Simulation summary

amorphous In-Ga-Zn oxide (In:Ga:Zn = 3:2:1), In atom (bonded to 6 O; 3.77 Å from the defect) at an O vacancy holding one H (charge -1; as H on metal; the missing O was bonded to 1 In, 1 Ga and 2 Zn; nearest metals Ga at 1.8 Å, Zn at 1.8 Å, In at 2.4 Å, Zn at 2.4 Å and Ga at 2.6 Å) by LAK on r2SCAN geometries (remark: such values missed their lab check, which had only other elements; a learned potential made the glass; it may ionize in a larger cell; metals trap two of the electrons, and in HSE06 such forms are almost never as stable as charge +1) → C_Q (e²qQ/h) of ¹¹⁵In 252 MHz
Mo(110)-(2×1) with 0.5 ML of O in threefold hollow sites, surface Mo atom (bonded to H, 2 O and 10 Mo; 1.1 Å below the adsorbate-free surface's top heavy atom) beside reacted SiH2(NHtBu)2 (split into C8H21N2Si (on O) and H (on Mo)), surface coverage 0.55 nm⁻² by r2SCAN ΔSCF on r2SCAN+rVV10 geometries (remark: its lab check passed, but had no case like this; other products may be lower) → binding energy of the Mo 3d5/2 photoemission line (zero at the Fermi level, calibrated using one measured line) 228.27 eV, Mo 3d5/2 chemical shift referenced to the substrate's own Mo 3d5/2 line 0.37 eV, initial-state contribution to the Mo 3d5/2 core-level shift relative to the substrate peak 0.49 eV, final-state contribution to the Mo 3d5/2 core-level shift relative to the substrate peak -0.12 eV
amorphous Ga-Zn-O with Ga:Zn = 2:1, O atom (bonded to 2 Ga and 1 Zn; 2.72 Å from the defect) at an O vacancy holding two H (charge +2; as one H on metal and a hydroxyl; the missing O was bonded to 2 Ga and 1 Zn; nearest metals Ga at 1.8 Å, Ga at 1.9 Å, Zn at 3.2 Å, Ga at 3.4 Å and Ga at 3.5 Å) by r2SCAN (remark: such values missed their lab check; a learned potential made the glass) → electric quadrupole coupling constant C_Q of the O-17 nucleus 4.85 MHz, asymmetry η_Q of the quadrupole coupling tensor 0.63
RP-type layered perovskite Ba4Zr3O10, (001) film at 0% biaxial strain, space group Cmce, the ideal Ruddlesden-Popper cell's axes a ≤ b, single domain at 0 K and fixed strain by LDA (remark: not checked against measurements; its symmetry isn't settled) → out-of-plane ε_r between E = −1 and +1 MV/cm 28.1, field-induced polarization perpendicular to the film at 1 MV/cm 2.40 μC/cm2, ESD (1 MV/cm, field normal to film) 1.20 J/cm³
gaseous Ru(CH3)2F3 by ωB97M-V//ωB97X-D3(BJ) → ΔE(doublet − quartet) 24.4 kJ/mol
adsorbate-free Si(001)-(2x1), band of the symmetric Si-Cl stretch of Cl bonded to Si (mixed with the Si-Si stretch of Si bonded to three Cl and Si; the higher in wavenumber of 2 such; one mode per cell) at the reacting site after the step SiHCl3(g) → SiCl3* + H* (at the two atoms of one dimer (bare Si and bare Si)), simulation cell of 2.4 nm² by rev-vdW-DF2 (remark: not checked against measurements; the product may have lower forms) → infrared intensity I_⊥ (per cell, field perpendicular to the surface plane) 6.2 km/mol
ligand redistribution SiH2I2(g) + Al(CH3)2Cl(g) → SiHClI2(g) + AlH(CH3)2(g) by ωB97X-D3(BJ) → length of the reacting Si–H bond in the first reactant 1.48 Å, Mayer's bond order for the reacting silicon-hydrogen bond in the first-listed reactant 0.94, Hirshfeld atomic charge on silicon in reactant 1 0.24 e, reacting Al-Cl bond distance in reactant 2 2.11 Å, MBO(Al–Cl) for the reacting bond in the second reactant 1.14, Hirshfeld charge at the Al center of the second reactant 0.58 e
a 6-atom Fe cluster on bare AlN(10-10), lowest form found, unreacted with the surface by HSE06+D3(BJ)//r2SCAN+rVV10 (remark: the same calculation in r2SCAN+rVV10 missed its lab check; a larger cell may hold a lower, longer shape; the flat form isn't level) → energy gain per atom on clustering of isolated adatoms (positive if clustering is favourable) 0.34 eV, binding energy per atom relative to free atoms (positive = bound) 2.79 eV, dissociation energy into adsorbed 4-atom and 2-atom clusters 0.99 eV
clean Rh(111), ordered monolayer of the carboxylic acid C12H22O2 (R-COOH → RCOO* + ½ H2, R = undec-10-enyl), 4.02 molecules/nm², 1 per cell by BEEF-vdW on rev-vdW-DF2 geometries (remark: this kind of calculation missed its lab check; such changes were mostly too negative) → work function shift ΔΦ on coating -0.96 eV
an extra Tl atom in fluorosilicate glass (SiOF) with 7% F, mean over cells' lowest sites by DD-PBE0 on r2SCAN geometries (remark: not checked against measurements; the glass is a bond-switching model; a charge between them is left out, as it didn't stay on the guest) → transition level ε(3+/+) measured from the VBM 0.88 eV
the reaction RuCl2(CO)3* → RuCl2(CO)2* + CO* on Ru(0001) precovered with 13.8 Al per nm², 1.02 nm² cell by harmonic transition-state theory on rev-vdW-DF2 (remark: this method missed its lab check on clean surfaces' barriers; the surface itself rearranges; only an estimate, as no saddle converged; may be too fast, as any rise to the separated fragments isn't counted) → log10 of the reactive sticking probability at 300 °C 0.0
Si–Si bond cleavage in Si(SiH3)3-SiH3 (a cluster model of silicon) via acid hydrolysis with aqueous H3O⁺, dissociative mechanism, 3 additional explicit waters, etchant concentration 1 mol/L by ωB97M-V/C-PCM//B3LYP-D4 (remark: this method missed its lab check; probably too high, as the hydronium must stay beside the bond) → Δ‡G at 25 °C (greatest increase from the reactants or any preceding local minimum) 207.9 kJ/mol, log10 of the Eyring rate constant per bond (s⁻¹) at 25 °C and 1 M etchant -23.6
low quartz (SiO2), K at an interstitial site neighboring Al substituting for Si, charge 0, atom: Al with 4 O at 1.70 to 1.77 Å, part of the defect by HSE06 ΔSCF on r2SCAN geometries (remark: such values missed their lab check, which had only other elements) → Al 2p core-level binding energy shift relative to substitutional Al on the Si site in charge state -1 1.27 eV
EtSH adsorbed on bare diamond(100), with symmetric dimers (2×1), coverage 0.99 per nm², reacted: split into C2H5S (on C) and H (on C), 1 S-H bond opened by RPBE-D3//r2SCAN+rVV10 (remark: the same calculation in r2SCAN+rVV10 missed its lab check; other products may be lower) → reactive adsorption energy E_ads vs. gas-phase adsorbate (more negative = stronger binding) -3.46 eV
the aqueous conversion of [Ru(C2H5O7P2)(OH)(H2O)2] (octahedral, triplet, ligand bound by 1 alcohol O and 2 phosphoryl O, protonated at phosphoryl O ×2) to [Ru(C2H6O7P2)(OH)2(H2O)2] (octahedral, triplet, ligand bound by 2 phosphoryl O, protonated at alcohol O and phosphoryl O ×2), balanced by liquid water; ligand, in any protonation state: 1-hydroxyethane-1,1-diphosphonate by LC-ωPBE-D3(BJ)/SMD//B3LYP-D4 with no outer waters (remark: not checked against measurements) → Gibbs energy change under standard-state conditions at 25 °C 11.6 kJ/mol
CaTiO3–CaZrO3 perovskite superlattice with (111) orientation, 3/1 cation-plane stacking, zero stress, P21/c symmetry by r2SCAN+rVV10 (remark: not checked against measurements) → oxygen character of the valence-band-edge states 0.94, CBM Ti fraction 0.88, CBM O fraction 0.06, CBM Zr fraction 0.05
luzonite-type Ga0.75Al0.25As, Au substituting for Al, ordered phase of the alloy by DD-RSH-CAM (remark: a lower state may be missing) → highest stable charge state 0.00 e
dissociation of YCl2(NiPr2) into YCl(NiPr2) and Cl in the gas phase by B2GP-PLYP-D3(BJ)//ωB97X-D3(BJ) (remark: not checked against measurements) → bond cleavage energy at 0 K 5.49 eV
clean β-Si3N4(0001) slab, C atom (in C8H21N2Si; bonded to 3 H and C; one of 4 alike) of reacted SiH2(NEt2)2 (split into C8H21N2Si (on N and Si) and H (on Si)), surface coverage 0.67 nm⁻² by r2SCAN on r2SCAN+rVV10 geometries (remark: the surface is metastable, as it has a lower form; other products may be lower) → Bader effective charge of carbon in the ground state 0.08 e, final-state Bader charge of C, including the core-hole charge -1.10 e, extra electrons in the adsorbate's Bader volumes with the core hole relative to the ground state (overestimate of charge transfer) 0.14, max–min spread in initial-state C 1s chemical shifts among like atoms 0.40 eV
polar orthorhombic (Pca21) ZrO2 with C on 3.12% of the anion sites and compensating vacancies on 3.12% of the O sites, stress-free, Zr32C2O60 cell, single domain, axis 1 the long one and 3 along the polarization as counted from fluorite by r2SCAN (remark: not checked against measurements) → C44 72 GPa, C55 70 GPa, C66 99 GPa
the reaction O3* → O2* + O* on Ir(111) precovered with 1.9 hfac per nm², 1.61 nm² cell, hfac: hexafluoroacetylacetonate by optB88-vdW//rev-vdW-DF2 (remark: the same calculation in rev-vdW-DF2 missed its lab check on clean surfaces' barriers; no saddle, as the path falls straight to the products; the top lies below the separated reactants or products) → E_max(proposed path) − E(separately adsorbed products) 1.98 eV, apparent barrier along the proposed path, referenced to the gas-phase reactant -2.65 eV
amorphous In-Zn-O with In:Zn = 1:2, O atom (bonded to 3 In; 2.44 Å from the defect) at interstitial H (charge -1; as a hydroxyl; nearest metals Zn at 2.3 Å, Zn at 2.4 Å, In at 2.8 Å, Zn at 3.0 Å and In at 3.0 Å) by HSE06 on r2SCAN geometries (remark: such values missed their lab check; a learned potential made the glass; it may ionize in a larger cell; metals trap two of the electrons, and in HSE06 such forms are almost never as stable as charge +1) → electric quadrupole coupling constant C_Q of the O-17 nucleus 6.05 MHz
hafnon (HfSiO4), Si-on-Hf antisite neighboring N substituting for O, charge 0, spin 1/2, about Cs symmetry, nucleus: Hf with 7 O at 2.11 to 2.25 Å and 1 N at 2.41 Å, 2.41 Å from the atom with the most spin by DD-PBE0 on HSE06 geometries → net unpaired spin inside the atomic Voronoi polyhedron -0.010 electrons
Si0.5Ge0.5(100)-(2×1), with one H on each dimer atom, Zr atom (in C9H17N2Zr; bonded to 2 N and 5 C, and to Si of the surface) of the adsorbed product of the step Si-H* + ZrCp(NMe2)3 → Si-Zr(C5H5)(NMe2)2* + HNMe2, coverage 0.82 per nm² by HSE06 ΔSCF on r2SCAN+rVV10 geometries (remark: not checked against measurements; one random arrangement of the alloy; the product may have lower forms; less sure for a transition metal in a compound) → Zr 3d5/2 BE shift relative to Zr with 3 N and 5 C neighbors in free ZrCp(NMe2)3 molecules -0.35 eV
AlCp adsorbed on Al/Cu-terminated η2-CuAl(001) (axes b < c < a) by rev-vdW-DF2 (remark: this method missed its lab check on binding energies) → G_ads (harmonic), 10 Pa, 200 °C -0.13 eV, G_ads (harmonic), 10 Pa, 300 °C 0.10 eV, G_ads (harmonic), 10 Pa, 400 °C 0.32 eV
periclase (MgO), Sc substituting for Mg neighboring F substituting for O, charge +1, spin 1/2, about C2v symmetry, nucleus: Sc with 5 O at 2.12 to 2.20 Å and 1 F at 2.26 Å, part of the defect and with the most spin by PBEsol on HSE06 geometries (remark: transition-metal guests' couplings missed their lab check; the orbital term is left out, and may be large) → a_iso(⁴⁵Sc) -32.2 MHz, (A_∥ − a_iso)/2 for the ⁴⁵Sc nucleus -28.0 MHz
Ta in place of one Si atom 5.4 Å below the Si-terminated C49-TiSi2(021) surface, axes a < c < b by BEEF-vdW on rescaled rev-vdW-DF2 geometries (remark: the same calculation in rev-vdW-DF2 missed its lab check on pure metals; the real surface would probably be partly covered by its own adatoms) → E_f(Ta_Si) with respect to solid Ta and Si 1.44 eV
amorphous HfO2 surface with OH at an areal density of 6.7 nm⁻², surface Hf atom (bonded to 6 O, and to Cl of the adsorbate; 3.2 Å below the adsorbate-free surface's top heavy atom; one of 2 alike) beside reacted WCl6 (split into Cl5W (on Hf and O) and Cl (on Hf)), surface coverage 0.84 nm⁻² by HSE06 ΔSCF on r2SCAN+rVV10 geometries (remark: its lab check passed, but had no case like this; one small patch, and a learned potential made the glass; other products may be lower; less sure for a transition metal in a compound) → Hf 4f7/2 chemical shift referenced to the substrate's own Hf 4f7/2 line 0.76 eV
hexagonal GaN, Ga self-interstitial neighboring P substituting for N, μ_tot(q = +2) = 1 μB, μ_tot(q = +1) = 0 μB by HSE06 (remark: one charge is never the lowest (negative U); such values missed their lab check) → energy released on relaxing charge state +2 from the equilibrium geometry of charge state +1 to its own 0.88 eV, HR factor, q = +2, starting at the q = +1 geometry 43, effective vibrational quantum ħΩ at charge +2 along the generalized coordinate Q between charge states +2 and +1 18 meV, energy released on relaxing charge state +1 from the equilibrium geometry of charge state +2 to its own 0.85 eV, HR factor, q = +1, starting at the q = +2 geometry 34, effective vibrational quantum ħΩ at charge +1 along the generalized coordinate Q between charge states +2 and +1 22 meV
substitutional Pd at the Ta site 1.2 Å below the Si-terminated TaSi2(10-12) surface by rev-vdW-DF2 (remark: this method missed its lab check on pure metals) → E_f(Pd_Ta) with respect to solid Pd and Ta 0.43 eV, seg. energy (ref. like site at depth 4.2 Å, negative favors this site) -1.39 eV
diamond-cubic Ge (Fd-3m), vanadium (V, which isn't a vacancy) on Ge's site, at the measured lattice, charge -1, spin 1, about Td symmetry, nucleus: V with 4 Ge at 2.46 to 2.47 Å, part of the defect and with the most spin by HSE06 (remark: transition-metal guests' couplings missed their lab check; the orbital term is left out, and may be large) → A(⁵¹V) principal value (smallest in magnitude) -40.1 MHz, middle ⁵¹V HFC tensor eigenvalue (sorted by absolute value) -40.1 MHz, strongest principal component of the vanadium-51 hyperfine coupling -40.1 MHz, core spin-polarization contribution to A_iso(⁵¹V) -279 MHz
gas-phase dissociative ionization e⁻ + ScCl2(OtBu) → ScCl2 + OtBu⁺ (rearranged) + 2 e⁻ by B2GP-PLYP-D3(BJ)//ωB97X-D3(BJ) (remark: not checked against measurements) → 0 K thermochemical threshold energy 11.29 eV